Relaxed structures from a DFT study of Al substituting for Si at the coincidence interface of tetragonal MoSi2(110) with O-terminated α-quartz SiO2(0001)

They can include metastable forms and reference structures, such as a clean host or a free molecule. Learned potentials proposed many of the starting structures, and made any amorphous part.

A slab (AlMo47O84Si128, net moment 1.7 μB), relaxed in r2SCAN with the first 48 atoms held:
260
Lattice="13.5521 0 0 6.7438 11.755 0 0 0 35.76" pbc="T T F"
Si 11.735 5.017 15.068
Si 16.52 6.663 15.313
Si 7.005 3.799 15.428
Si 12.997 10.16 15.391
Si 10.858 0.272 15.528
Si 2.146 1.629 15.549
O 11.549 3.495 15.582
Si 7.978 8.313 15.636
O 16.354 5.294 16.173
O 13.618 8.91 16.209
O 2.365 0.235 16.319
O 11.591 6.006 16.345
O 16.378 7.924 16.29
O 7.434 2.557 16.372
O 6.739 5.064 16.422
O 17.234 10.795 16.534
O 12.468 11.173 16.567
O 11.331 1.356 16.683
O 1.94 2.75 16.739
O 8.478 7.139 16.692
O 7.2 9.367 16.652
Si 11.523 3.014 17.177
Si 16.282 5.297 17.862
Si 13.972 9.064 17.891
Si 16.12 10.508 17.946
Si 11.7 5.409 17.984
Si 7.162 2.565 18.054
Si 7.144 5.148 18.103
Si 9.457 6.569 18.131
Si 7.121 10.484 18.069
Si 11.685 10.558 18.084
Mo 9.457 11.721 18.245
Si 2.705 2.8 18.276
Mo 13.926 4.008 18.313
Mo 7.139 7.89 18.349
Mo 16.287 7.909 18.286
Mo 18.447 11.67 18.331
Mo 7.171 0.005 18.384
Mo 4.936 3.928 18.43
Mo 9.439 3.941 18.351
Si 13.987 6.564 18.393
Mo 11.673 7.933 18.424
Si 9.317 1.348 18.528
Si 4.974 1.372 18.454
Si 4.962 6.47 18.463
Si 9.544 9.224 18.472
Si 18.451 9.164 18.571
Si 13.327 1.708 18.715
O 4.025 2.935 6.502
O 4.99 1.679 6.695
O 13.777 0.623 6.864
O 8.921 5.305 6.885
O 5.433 7.741 6.85
O 11.012 8.509 6.967
O 15.128 11.384 7.109
O 15.072 5.357 7.187
O 7.623 11.167 7.713
Si 4.432 2.475 7.998
O 8.365 6.2 8.109
O 17.591 9.544 8.068
O 11.448 7.615 8.236
O 15.631 4.37 8.33
Si 5.09 8.263 8.332
Si 9.084 4.773 8.403
O 16.23 9.176 8.426
Si 13.541 0.545 8.462
Si 10.573 8.974 8.453
Si 15.375 10.637 8.483
Si 14.598 5.572 8.722
O 5.463 3.339 8.876
O 3.411 1.699 8.963
O 8.158 3.582 8.965
O 9.068 8.887 8.955
O 12.114 0.211 9.077
O 10.512 4.702 9.116
O 6.389 8.835 9.114
O 13.118 5.206 9.177
O 11.336 10.193 9.191
O 4.34 7.205 9.307
O 14.033 10.13 9.252
O 14.303 1.575 9.439
O 16.221 11.606 9.49
O 15.192 6.767 9.621
Si 6.765 3.546 9.798
Si 7.779 8.753 9.907
Si 11.767 5.091 10.047
Si 2.236 1.772 10.059
Si 12.685 10.22 10.105
Si 10.921 0.047 10.153
Si 16.655 7.013 10.31
O 6.631 4.96 10.568
O 7.83 7.364 10.735
O 2.295 3.212 10.773
O 11.478 6.484 10.824
O 6.848 2.328 10.851
O 7.87 10.001 10.944
O 10.852 1.42 10.997
O 12.667 11.582 10.986
O 2.45 0.581 11.142
O 11.971 3.879 11.108
O 3.408 5.648 11.139
O 12.587 8.936 11.086
O 17.999 10.541 11.132
O 16.55 8.274 11.329
Si 7.288 6.073 11.529
Si 6.499 1.086 11.809
Si 2.721 4.361 11.815
Si 12.043 7.62 11.829
Si 11.324 2.638 11.919
Si 8.5 11.106 11.929
Si 17.297 9.47 12.123
O 8.596 5.428 12.244
O 14.882 4.818 12.506
O 7.884 0.678 12.56
O 6.134 6.496 12.578
O 13.294 7.007 12.64
O 10.002 3.184 12.69
O 3.803 3.748 12.837
O 10.808 8.071 12.794
O 7.251 11.658 12.805
O 5.365 1.554 12.879
O 12.452 2.072 12.941
O 9.651 10.468 12.881
O 16.197 10.276 13.008
O 18.444 8.816 13.078
Si 9.337 4.507 13.334
Si 14.188 5.935 13.438
Si 15.33 11.477 13.646
Si 13.248 0.924 13.744
Si 4.57 2.666 13.742
Si 5.539 7.47 13.715
Si 10.366 9.304 13.742
O 10.549 5.352 14.017
O 15.357 6.735 14.196
O 8.23 4.089 14.432
O 13.206 5.15 14.448
O 11.713 9.812 14.478
O 14.146 10.862 14.539
O 12.171 0.048 14.615
O 9.581 0.607 14.607
O 4.424 6.69 14.582
O 6.829 7.838 14.639
O 14.325 1.653 14.709
O 3.457 1.944 14.671
O 5.637 3.469 14.653
O 9.279 8.838 14.867
Mo 1.567 1.97 20.504
Si 8.336 3.29 20.509
Si 12.812 3.394 20.531
Si 6.066 4.568 20.539
Si 10.57 4.591 20.457
Si 15.076 4.616 20.503
Si 10.585 7.224 20.546
Si 15.121 7.237 20.52
Si 12.825 8.549 20.523
Si 8.318 11.126 20.509
Si 12.834 11.111 20.518
Si 17.315 11.127 20.496
Si 8.296 0.642 20.619
Si 3.796 0.65 20.564
Mo 6.052 1.974 20.629
Mo 10.598 1.962 20.602
Si 3.813 3.315 20.571
Mo 3.803 5.922 20.619
Mo 8.318 5.919 20.553
Mo 12.836 5.933 20.565
Si 6.079 7.208 20.588
Si 8.28 8.504 20.55
Si 17.304 8.514 20.623
Mo 6.066 9.82 20.631
Mo 10.551 9.836 20.643
Mo 15.091 9.821 20.622
Si 12.838 0.566 20.679
Si 4.948 1.33 22.818
Si 9.478 1.343 22.807
Si 13.993 1.352 22.825
Si 2.664 2.637 22.8
Si 7.188 2.629 22.837
Si 11.708 2.644 22.843
Mo 4.929 3.939 22.836
Mo 9.451 3.941 22.81
Mo 13.969 3.939 22.797
Si 7.201 5.255 22.786
Si 11.713 5.261 22.785
Si 16.221 5.253 22.826
Si 4.916 6.55 22.815
Si 9.428 6.551 22.776
Si 13.947 6.563 22.763
Mo 11.702 7.864 22.832
Mo 16.221 7.865 22.842
Si 9.441 9.176 22.829
Si 13.962 9.187 22.802
Si 18.492 9.177 22.833
Si 16.2 10.47 22.815
Mo 2.668 0.044 22.851
Mo 7.206 0.031 22.869
Mo 11.724 0.031 22.854
Mo 7.182 7.863 22.866
Si 7.18 10.461 22.882
Si 11.694 10.477 22.869
Si 10.552 4.601 25.02
Mo 12.852 5.907 25.047
Si 15.099 7.24 25
Si 3.783 0.65 25.095
Si 8.325 0.69 25.136
Si 12.845 0.68 25.077
Mo 1.552 2.005 25.07
Mo 6.056 1.982 25.112
Mo 10.597 2.025 25.121
Si 3.807 3.286 25.13
Si 8.329 3.299 25.069
Si 6.023 4.567 25.051
Si 15.083 4.598 25.084
Mo 3.786 5.885 25.069
Mo 8.314 5.89 25.063
Si 6.055 7.203 25.135
Si 10.603 7.244 25.066
Si 12.834 8.527 25.108
Si 17.387 8.532 25.076
Mo 6.039 9.81 25.122
Mo 10.579 9.82 25.081
Mo 15.094 9.839 25.092
Si 17.36 11.14 25.085
Si 12.816 3.302 25.186
Si 8.304 8.484 25.16
Si 8.302 11.099 25.158
Si 12.836 11.136 25.166
Si 13.914 1.544 27.212
Si 7.103 5.143 27.188
Si 11.656 5.201 27.157
Si 9.514 6.607 27.223
Si 14.047 6.67 27.227
Mo 16.293 7.97 27.178
Mo 2.569 0.006 27.324
Mo 7.211 0.069 27.346
Mo 11.764 0.091 27.263
Si 4.876 1.163 27.344
Si 2.681 2.472 27.345
Si 7.225 2.648 27.297
Mo 9.444 4.022 27.29
Mo 11.809 7.775 27.309
Si 16.261 10.662 27.27
Si 9.527 1.423 27.439
Mo 4.91 3.871 27.359
Mo 13.947 4.073 27.355
Si 16.259 5.457 27.357
Si 4.9 6.564 27.362
Mo 7.155 7.659 27.381
Si 7.126 10.164 27.399
Si 11.62 10.395 27.408
Al 9.49 9.116 27.519
Si 14.021 9.243 27.45
Mo 11.724 2.679 27.845
Mo 18.273 9.175 28.019
Si 0.363 0.11 29.033
Si 2.645 3.954 29.088
Si 8.314 5.818 29.078
Si 12.776 5.89 29.091
Si 5.989 2.079 29.182
Si 15.799 9.42 29.266

A slab (AlMo47O84Si128, net moment 1.7 μB), relaxed in r2SCAN with the first 48 atoms held:
260
Lattice="13.5521 0 0 6.7438 11.755 0 0 0 35.76" pbc="T T F"
Si 11.735 5.017 15.068
Si 16.52 6.663 15.313
Si 7.005 3.799 15.428
Si 12.997 10.16 15.391
Si 10.858 0.272 15.528
Si 2.146 1.629 15.549
O 11.549 3.495 15.582
Si 7.978 8.313 15.636
O 16.354 5.294 16.173
O 13.618 8.91 16.209
O 2.365 0.235 16.319
O 11.591 6.006 16.345
O 16.378 7.924 16.29
O 7.434 2.557 16.372
O 6.739 5.064 16.422
O 17.234 10.795 16.534
O 12.468 11.173 16.567
O 11.331 1.356 16.683
O 1.94 2.75 16.739
O 8.478 7.139 16.692
O 7.2 9.367 16.652
Si 11.523 3.014 17.177
Si 16.282 5.297 17.862
Si 13.972 9.064 17.891
Si 16.12 10.508 17.946
Si 11.7 5.409 17.984
Si 7.162 2.565 18.054
Si 7.144 5.148 18.103
Si 9.457 6.569 18.131
Si 7.121 10.484 18.069
Si 11.685 10.558 18.084
Mo 9.457 11.721 18.245
Si 2.705 2.8 18.276
Mo 13.926 4.008 18.313
Mo 7.139 7.89 18.349
Mo 16.287 7.909 18.286
Mo 18.447 11.67 18.331
Mo 7.171 0.005 18.384
Mo 4.936 3.928 18.43
Mo 9.439 3.941 18.351
Si 13.987 6.564 18.393
Mo 11.673 7.933 18.424
Si 9.317 1.348 18.528
Si 4.974 1.372 18.454
Si 4.962 6.47 18.463
Si 9.544 9.224 18.472
Si 18.451 9.164 18.571
Si 13.327 1.708 18.715
O 4.02 2.94 6.502
O 4.986 1.685 6.691
O 5.431 7.739 6.85
O 13.776 0.625 6.863
O 8.919 5.312 6.885
O 11.011 8.505 6.966
O 15.116 11.376 7.11
O 15.072 5.351 7.187
O 7.624 11.169 7.71
Si 4.433 2.479 7.996
O 8.364 6.205 8.111
O 17.594 9.545 8.066
O 11.45 7.614 8.237
O 15.632 4.367 8.333
Si 5.093 8.265 8.332
Si 9.085 4.778 8.402
O 16.235 9.176 8.429
Si 13.544 0.547 8.461
Si 10.578 8.976 8.453
Si 15.376 10.636 8.485
Si 14.6 5.572 8.723
O 5.465 3.343 8.871
O 3.415 1.702 8.965
O 8.16 3.587 8.964
O 9.075 8.892 8.961
O 12.118 0.214 9.079
O 10.514 4.706 9.111
O 6.396 8.837 9.108
O 13.12 5.209 9.18
O 11.344 10.196 9.183
O 4.346 7.21 9.312
O 14.041 10.126 9.265
O 14.306 1.577 9.436
O 16.225 11.61 9.483
O 15.196 6.769 9.617
Si 6.766 3.547 9.796
Si 7.782 8.754 9.907
Si 11.768 5.091 10.046
Si 2.238 1.771 10.059
Si 12.687 10.22 10.106
Si 10.923 0.046 10.152
Si 16.657 7.013 10.31
O 6.63 4.958 10.571
O 7.83 7.361 10.731
O 6.849 2.325 10.844
O 2.297 3.209 10.777
O 11.477 6.481 10.828
O 7.868 9.998 10.948
O 10.851 1.415 11.002
O 12.666 11.58 10.989
O 2.451 0.577 11.138
O 11.97 3.875 11.103
O 3.409 5.646 11.135
O 12.579 8.935 11.085
O 17.998 10.536 11.126
O 16.549 8.271 11.333
Si 7.287 6.073 11.529
Si 6.498 1.088 11.808
Si 2.719 4.363 11.815
Si 12.039 7.62 11.831
Si 11.322 2.638 11.919
Si 8.499 11.106 11.929
Si 17.296 9.47 12.122
O 8.594 5.431 12.246
O 14.878 4.825 12.499
O 7.881 0.682 12.563
O 6.132 6.5 12.575
O 13.291 7.013 12.645
O 10.001 3.186 12.688
O 3.796 3.755 12.845
O 10.803 8.071 12.795
O 7.25 11.661 12.802
O 5.361 1.561 12.873
O 12.451 2.075 12.943
O 9.649 10.47 12.883
O 16.196 10.28 13.004
O 18.443 8.818 13.079
Si 9.337 4.508 13.334
Si 14.186 5.938 13.437
Si 15.329 11.479 13.645
Si 13.248 0.926 13.744
Si 4.567 2.67 13.742
Si 5.538 7.472 13.715
Si 10.365 9.306 13.743
O 10.549 5.352 14.017
O 15.357 6.734 14.196
O 8.231 4.089 14.432
O 13.206 5.149 14.447
O 11.713 9.812 14.478
O 14.146 10.862 14.539
O 12.171 0.049 14.614
O 9.581 0.607 14.608
O 4.424 6.691 14.582
O 6.829 7.839 14.638
O 14.325 1.654 14.709
O 3.458 1.943 14.672
O 5.637 3.469 14.652
O 9.279 8.84 14.869
Mo 1.57 1.972 20.506
Si 8.337 3.292 20.512
Si 12.816 3.396 20.534
Si 6.067 4.568 20.544
Si 10.572 4.593 20.46
Si 15.076 4.617 20.509
Si 10.585 7.221 20.549
Si 15.119 7.234 20.524
Si 8.283 8.503 20.547
Si 12.822 8.544 20.529
Si 8.32 11.128 20.505
Si 12.832 11.108 20.513
Si 17.315 11.126 20.492
Si 8.296 0.641 20.614
Si 3.797 0.653 20.559
Mo 6.053 1.976 20.628
Mo 10.602 1.964 20.596
Si 3.815 3.318 20.579
Mo 3.802 5.919 20.62
Mo 8.318 5.918 20.555
Mo 12.836 5.933 20.571
Si 6.078 7.205 20.586
Si 17.302 8.511 20.621
Mo 6.067 9.821 20.623
Mo 10.552 9.836 20.64
Mo 15.088 9.819 20.618
Si 12.844 0.568 20.675
Mo 2.674 0.046 22.845
Mo 11.725 0.032 22.833
Si 4.946 1.331 22.812
Si 9.479 1.344 22.793
Si 13.998 1.36 22.824
Si 2.67 2.643 22.814
Si 7.189 2.633 22.835
Si 11.713 2.648 22.841
Mo 4.933 3.94 22.849
Mo 9.457 3.938 22.805
Mo 13.973 3.941 22.807
Si 7.199 5.255 22.814
Si 11.709 5.261 22.805
Si 16.222 5.253 22.841
Si 4.914 6.545 22.816
Si 9.43 6.552 22.79
Si 13.941 6.558 22.779
Mo 7.178 7.87 22.849
Mo 11.694 7.864 22.843
Mo 16.218 7.861 22.841
Si 9.443 9.173 22.826
Si 13.958 9.177 22.798
Si 18.487 9.177 22.825
Si 16.2 10.464 22.802
Mo 7.202 0.028 22.859
Si 7.184 10.466 22.858
Si 11.695 10.475 22.852
Mo 8.295 5.89 25.038
Si 15.101 7.234 25.008
Si 3.788 0.652 25.092
Si 8.335 0.666 25.095
Si 12.853 0.699 25.058
Mo 1.566 2.01 25.087
Mo 6.055 1.973 25.106
Mo 10.607 2.009 25.091
Si 8.332 3.307 25.053
Si 6.048 4.582 25.125
Si 10.534 4.595 25.055
Si 15.08 4.601 25.115
Mo 3.786 5.889 25.085
Mo 12.843 5.905 25.078
Si 6.044 7.219 25.091
Si 10.577 7.212 25.14
Si 8.315 8.487 25.116
Si 12.813 8.515 25.112
Si 17.387 8.538 25.084
Mo 6.037 9.832 25.086
Mo 10.562 9.816 25.098
Mo 15.089 9.82 25.072
Si 8.302 11.122 25.122
Si 12.832 11.117 25.143
Si 17.362 11.137 25.051
Si 3.819 3.302 25.156
Si 12.809 3.31 25.202
Mo 11.757 0.101 27.221
Si 13.937 1.565 27.229
Si 7.319 2.47 27.196
Si 11.56 5.22 27.213
Si 14.035 6.683 27.234
Mo 7.082 7.886 27.243
Mo 16.29 7.969 27.194
Si 16.278 10.628 27.231
Mo 7.229 0.006 27.304
Si 4.904 1.227 27.337
Mo 9.432 3.862 27.274
Si 7.155 5.403 27.295
Mo 11.782 7.823 27.339
Si 7.136 10.326 27.339
Mo 9.35 11.73 27.304
Si 9.544 1.344 27.381
Si 2.742 2.477 27.382
Mo 4.99 3.906 27.398
Mo 13.918 4.102 27.388
Si 16.29 5.468 27.397
Si 4.926 6.626 27.365
Si 9.463 9.123 27.374
Si 14.007 9.208 27.422
Si 11.627 10.42 27.392
Al 9.381 6.58 27.491
Mo 11.727 2.651 27.858
Mo 18.349 9.21 27.938
Si 7.299 3.871 29.05
Si 0.299 0.158 29.068
Si 2.637 3.961 29.114
Si 12.783 5.922 29.097
Si 6.218 1.757 29.25
Si 15.732 9.451 29.237

A slab (Mo47O84Si129, net moment 1.7 μB), relaxed in r2SCAN with the first 48 atoms held:
260
Lattice="13.5521 0 0 6.7438 11.755 0 0 0 35.76" pbc="T T F"
Si 11.735 5.017 15.068
Si 16.52 6.663 15.313
Si 7.005 3.799 15.428
Si 12.997 10.16 15.391
Si 10.858 0.272 15.528
Si 2.146 1.629 15.549
O 11.549 3.495 15.582
Si 7.978 8.313 15.636
O 16.354 5.294 16.173
O 13.618 8.91 16.209
O 2.365 0.235 16.319
O 11.591 6.006 16.345
O 16.378 7.924 16.29
O 7.434 2.557 16.372
O 6.739 5.064 16.422
O 17.234 10.795 16.534
O 12.468 11.173 16.567
O 11.331 1.356 16.683
O 1.94 2.75 16.739
O 8.478 7.139 16.692
O 7.2 9.367 16.652
Si 11.523 3.014 17.177
Si 16.282 5.297 17.862
Si 13.972 9.064 17.891
Si 16.12 10.508 17.946
Si 11.7 5.409 17.984
Si 7.162 2.565 18.054
Si 7.144 5.148 18.103
Si 9.457 6.569 18.131
Si 7.121 10.484 18.069
Si 11.685 10.558 18.084
Mo 9.457 11.721 18.245
Si 2.705 2.8 18.276
Mo 13.926 4.008 18.313
Mo 7.139 7.89 18.349
Mo 16.287 7.909 18.286
Mo 18.447 11.67 18.331
Mo 7.171 0.005 18.384
Mo 4.936 3.928 18.43
Mo 9.439 3.941 18.351
Si 13.987 6.564 18.393
Mo 11.673 7.933 18.424
Si 9.317 1.348 18.528
Si 4.974 1.372 18.454
Si 4.962 6.47 18.463
Si 9.544 9.224 18.472
Si 18.451 9.164 18.571
Si 13.327 1.708 18.715
O 4.022 2.933 6.503
O 4.989 1.678 6.694
O 5.432 7.736 6.849
O 13.778 0.621 6.863
O 8.92 5.308 6.888
O 11.011 8.503 6.966
O 15.116 11.374 7.111
O 15.072 5.352 7.186
O 7.627 11.166 7.711
Si 4.434 2.474 7.998
O 8.366 6.201 8.115
O 17.595 9.541 8.065
O 11.451 7.612 8.236
O 15.632 4.367 8.331
Si 5.094 8.261 8.332
Si 9.086 4.773 8.405
O 16.235 9.173 8.428
Si 13.545 0.544 8.461
Si 10.579 8.973 8.453
Si 15.377 10.633 8.485
Si 14.601 5.571 8.722
O 5.466 3.339 8.873
O 3.416 1.698 8.966
O 8.161 3.582 8.967
O 9.076 8.888 8.961
O 12.12 0.208 9.079
O 10.515 4.7 9.114
O 6.396 8.833 9.108
O 13.121 5.206 9.18
O 11.345 10.193 9.184
O 4.345 7.206 9.311
O 14.042 10.123 9.266
O 14.307 1.575 9.436
O 16.226 11.607 9.483
O 15.196 6.767 9.618
Si 6.767 3.546 9.798
Si 7.782 8.753 9.907
Si 11.769 5.09 10.047
Si 2.238 1.771 10.06
Si 12.687 10.219 10.107
Si 10.924 0.046 10.151
Si 16.657 7.013 10.31
O 6.631 4.96 10.568
O 7.831 7.364 10.736
O 2.296 3.211 10.773
O 11.476 6.482 10.825
O 6.848 2.327 10.851
O 7.868 10.002 10.944
O 10.853 1.419 10.995
O 12.666 11.581 10.987
O 2.45 0.58 11.143
O 11.972 3.878 11.108
O 3.408 5.647 11.139
O 12.579 8.936 11.088
O 17.998 10.54 11.131
O 16.55 8.273 11.33
Si 7.288 6.072 11.529
Si 6.5 1.086 11.809
Si 2.722 4.36 11.815
Si 12.042 7.617 11.83
Si 11.325 2.637 11.919
Si 8.501 11.104 11.929
Si 17.297 9.469 12.123
O 8.597 5.426 12.243
O 14.884 4.817 12.507
O 7.885 0.677 12.559
O 6.135 6.495 12.578
O 13.296 7.006 12.637
O 10.003 3.183 12.69
O 3.805 3.748 12.836
O 10.808 8.065 12.8
O 7.254 11.655 12.809
O 5.366 1.553 12.88
O 12.454 2.069 12.939
O 9.653 10.464 12.877
O 16.198 10.276 13.008
O 18.445 8.815 13.077
Si 9.337 4.505 13.334
Si 14.188 5.935 13.437
Si 15.33 11.477 13.646
Si 13.249 0.923 13.745
Si 4.57 2.666 13.742
Si 5.539 7.47 13.714
Si 10.366 9.302 13.742
O 10.548 5.351 14.017
O 15.357 6.735 14.197
O 8.229 4.088 14.43
O 13.206 5.15 14.447
O 11.713 9.812 14.478
O 14.146 10.862 14.539
O 12.171 0.047 14.615
O 9.581 0.607 14.607
O 4.424 6.69 14.581
O 6.829 7.838 14.639
O 14.324 1.654 14.71
O 3.457 1.943 14.67
O 5.636 3.468 14.654
O 9.278 8.84 14.868
Mo 1.569 1.972 20.508
Si 8.338 3.291 20.51
Si 12.817 3.396 20.534
Si 6.066 4.568 20.542
Si 10.573 4.593 20.458
Si 15.076 4.617 20.509
Si 10.586 7.222 20.547
Si 15.12 7.234 20.525
Si 8.282 8.503 20.544
Si 12.824 8.545 20.526
Si 8.319 11.128 20.505
Si 12.834 11.109 20.513
Si 17.315 11.126 20.493
Si 8.297 0.641 20.615
Si 3.796 0.653 20.559
Mo 6.053 1.976 20.629
Mo 10.601 1.964 20.599
Si 3.814 3.317 20.578
Mo 3.802 5.918 20.622
Mo 8.318 5.918 20.555
Mo 12.837 5.933 20.573
Si 6.076 7.205 20.584
Si 17.302 8.512 20.623
Mo 6.067 9.82 20.626
Mo 10.553 9.836 20.64
Mo 15.089 9.819 20.622
Si 12.842 0.568 20.676
Mo 2.674 0.044 22.846
Mo 11.725 0.032 22.84
Si 4.946 1.33 22.813
Si 9.479 1.344 22.796
Si 13.998 1.359 22.825
Si 2.669 2.642 22.813
Si 7.189 2.632 22.834
Si 11.713 2.647 22.841
Mo 9.454 3.941 22.807
Mo 13.972 3.942 22.811
Si 7.197 5.252 22.798
Si 11.713 5.262 22.801
Si 16.222 5.254 22.842
Si 4.913 6.546 22.816
Si 9.431 6.551 22.783
Si 13.943 6.559 22.781
Mo 7.179 7.865 22.848
Mo 11.696 7.864 22.841
Mo 16.217 7.861 22.846
Si 9.444 9.175 22.818
Si 13.959 9.177 22.802
Si 18.487 9.177 22.828
Si 16.199 10.464 22.808
Mo 7.203 0.029 22.863
Mo 4.933 3.94 22.851
Si 7.182 10.466 22.862
Si 11.697 10.475 22.851
Si 8.336 3.306 25.05
Si 10.549 4.591 25.042
Si 15.097 7.232 25.018
Si 3.789 0.65 25.091
Si 8.335 0.668 25.102
Si 12.851 0.696 25.063
Mo 1.567 2.007 25.085
Mo 6.057 1.977 25.107
Mo 10.605 2.016 25.099
Si 6.043 4.579 25.116
Si 15.081 4.6 25.114
Mo 3.791 5.889 25.088
Mo 8.312 5.894 25.052
Mo 12.837 5.908 25.084
Si 6.049 7.218 25.094
Si 10.573 7.215 25.109
Si 8.307 8.5 25.09
Si 12.81 8.515 25.12
Si 17.385 8.537 25.087
Mo 6.041 9.827 25.094
Mo 10.562 9.813 25.09
Mo 15.086 9.819 25.083
Si 8.3 11.121 25.129
Si 12.834 11.118 25.145
Si 17.363 11.137 25.061
Si 3.818 3.3 25.155
Si 12.813 3.307 25.199
Mo 11.756 0.105 27.229
Si 13.929 1.555 27.22
Si 7.32 2.486 27.2
Si 11.566 5.227 27.223
Mo 7.149 7.839 27.233
Mo 16.293 7.962 27.194
Si 16.279 10.633 27.236
Mo 7.228 0.014 27.309
Si 4.902 1.228 27.332
Mo 9.418 3.917 27.262
Si 7.139 5.367 27.273
Si 14.017 6.69 27.264
Mo 11.72 7.804 27.32
Si 9.46 9.12 27.346
Mo 9.346 11.726 27.304
Si 9.548 1.365 27.391
Si 2.734 2.472 27.383
Mo 4.976 3.902 27.396
Mo 13.924 4.083 27.376
Si 16.298 5.462 27.395
Si 4.938 6.632 27.375
Si 9.365 6.564 27.353
Si 14.009 9.207 27.449
Si 7.123 10.289 27.371
Si 11.626 10.413 27.389
Mo 11.735 2.672 27.866
Mo 18.323 9.209 27.986
Si 0.345 0.152 29.064
Si 7.285 3.885 29.071
Si 2.625 3.96 29.112
Si 12.785 5.865 29.12
Si 6.232 1.756 29.244
Si 15.787 9.447 29.254
